Fe3Rh2PtNi2 [Cm] by PBEsol+DMFT -> largest lasting magnetic moment of any d shell in the paramagnetic regime 2.561 μB, largest unscreened (instantaneous) d-shell local moment 2.798 μB